DFT results

Tl-2212 (Tl$_2$Ba$_2$CaCu$_2$O$_8$) / r2SCAN+U / average net Bader charge per Tl atom: 1.45 e / average net Bader charge per Ba atom: 1.55 e / average net Bader charge per Ca atom: 1.59 e / average net Bader charge per Cu atom: 1.06 e / average net Bader charge per O atom: -1.21 e
K$_3$U$_2$TiS$_6$ (C2/m) / r2SCAN meta-GGA / average net Bader charge per K atom: 0.80 e / average net Bader charge per U atom: 1.98 e / average net Bader charge per Ti atom: 1.57 e / average net Bader charge per S atom: -1.32 e
SrZnMnF6 (P312) / r2SCAN+U / average net Bader charge per Sr atom: 1.75 e / average net Bader charge per Zn atom: 1.51 e / average net Bader charge per Mn atom: 1.64 e / average net Bader charge per F atom: -0.82 e
NbNiRuGa (I-4m2) / r2SCAN meta-GGA / average net Bader charge per Nb atom: 1.20 e / average net Bader charge per Ni atom: -0.39 e / average net Bader charge per Ru atom: -0.90 e / average net Bader charge per Ga atom: 0.08 e
Nb$_{14}$InSn (Cmmm) / r2SCAN meta-GGA / average net Bader charge per Nb atom: 0.11 e / average net Bader charge per In atom: -0.66 e / average net Bader charge per Sn atom: -0.89 e
HfNi$_4$Si$_2$ (P4$_2$/mnm) / r2SCAN meta-GGA / average net Bader charge per Hf atom: 1.75 e / average net Bader charge per Ni atom: -0.40 e / average net Bader charge per Si atom: -0.07 e
VFeRh2 (I4/mmm) / r2SCAN meta-GGA / average net Bader charge per V atom: 1.19 e / average net Bader charge per Fe atom: 0.44 e / average net Bader charge per Rh atom: -0.82 e
Ca$_2$RhPtN (P4/mmm) / r2SCAN meta-GGA / average net Bader charge per Ca atom: 1.42 e / average net Bader charge per Rh atom: -0.05 e / average net Bader charge per Pt atom: -1.45 e / average net Bader charge per N atom: -1.34 e
ScPd$_4$Ag$_3$ (I4/mmm) / r2SCAN meta-GGA / average net Bader charge per Sc atom: 1.66 e / average net Bader charge per Pd atom: -0.41 e / average net Bader charge per Ag atom: -0.01 e
YScGa (P-62m) / r2SCAN meta-GGA / average net Bader charge per Y atom: 1.42 e / average net Bader charge per Sc atom: 1.20 e / average net Bader charge per Ga atom: -2.62 e
TaRhIrPd (Pmmm) / r2SCAN meta-GGA / average net Bader charge per Ta atom: 1.67 e / average net Bader charge per Rh atom: -0.44 e / average net Bader charge per Ir atom: -0.82 e / average net Bader charge per Pd atom: -0.41 e
RbAuI$_6$ (P-1) / r2SCAN+rVV10 / average net Bader charge per Rb atom: 0.84 e / average net Bader charge per Au atom: 0.12 e / average net Bader charge per I atom: -0.16 e
Nb$_2$FeRuSb$_2$ (Pm) / r2SCAN meta-GGA / average net Bader charge per Nb atom: 1.17 e / average net Bader charge per Fe atom: -0.67 e / average net Bader charge per Ru atom: -1.11 e / average net Bader charge per Sb atom: -0.28 e
Ti$_4$WIr$_3$ (P4/mmm) / r2SCAN meta-GGA / average net Bader charge per Ti atom: 1.46 e / average net Bader charge per W atom: -1.09 e / average net Bader charge per Ir atom: -1.58 e
Mn$_4$FeGa (C2/m) / r2SCAN meta-GGA / average net Bader charge per Mn atom: 0.19 e / average net Bader charge per Fe atom: -0.33 e / average net Bader charge per Ga atom: -0.43 e
Mg$_3$Pd$_2$CuIn$_3$ (P-62m) / r2SCAN meta-GGA / average net Bader charge per Mg atom: 1.57 e / average net Bader charge per Pd atom: -1.58 e / average net Bader charge per Cu atom: -0.71 e / average net Bader charge per In atom: -0.29 e